r2SCAN predicts that AlOs2LuC (Cmcm) has a density of 12.79 g/cm³, an energy above competing phases of 100 meV/atom, a cohesive energy of 6.71 eV/atom and a states at Fermi level of 0.82 per eV per atom. r2SCAN+rVV10 predicts that AcOBr (actinium oxybromide) (P4/nmm) has a formation energy of -3.35 eV/atom. an estimate of Eu²⁺'s light (r2SCAN+U ΔSCF and a learned potential's force constants) predicts that CaSiN2 (calcium silicon nitride) (Pna2_1) has an estimated Stokes shift of Eu²⁺ of 0.31 eV and an estimated width of Eu²⁺'s emission band at 300 K of 226 meV. r2SCAN+rVV10 predicts that the (0001) surface plane of Tl2LiBO3 (R3) has a surface energy of 0.13 J/m2. r2SCAN+rVV10 predicts that ZrTe2Se (P2_1/m) has a formation energy of -0.97 eV/atom. r2SCAN gives Eu2NF2 (P-3m1) (remark: the magnetic order is undecided) a magnetic moment of 2.60 μB/atom. r2SCAN+rVV10 predicts that the (001) surface of Ag2WS4 (I-42m) has a surface energy of 0.16 J/m2. PBE-D4 predicts that the CFI polymorph of SiO2 under 4 bar at 455 K (SF6 diluted to 10% in N2) has a selectivity of 141. HSE (33% exact exchange) with Kumagai-Oba correction gives GaSb–GaAs alloy (10% GaAs) doped with Zn to 10^18.85 cm⁻³, grown at 400 °C, anion share 0.7 and a hydrogen partial pressure of 10^−1 bar, with a post-growth anneal at 400 °C an acceptor level of 0.0119 eV. HSE (33% exact exchange) with charged-cell correction predicts that magnesium-doped Ga2O3 with a dopant concentration of 10^15.4 cm⁻³, annealed at 1050 °C after growth at 1050 °C, an anion share of 0.72 and a hydrogen partial pressure of 10^0 bar (remark: hydrogen from H2 or its compound with the anion, whichever gives it the lower chemical potential) has an acceptor level of 1.25 eV. PBEsol ΔSCF predicts that Sr2BN2F (Pnma) has a Stokes shift of Ce³⁺ of 0.51 eV. HSE06 gives alpha-neodymium metaborate (remark: 4f levels left out) a calculated least direct gap of 7.45 eV.